Calculated properties

freestanding (111)-oriented film of cubic HfO2 (P-43m, 5 cation layers thick), at +1.5% biaxial strain, bare, held to its symmetry
functional: PBEsol on r²SCAN+rVV10 geometries
remark: not checked against measurements
energy of the equally strained parent crystal relative to the unstrained bulk monoclinic (P21/c) phase: 167.8 meV per cation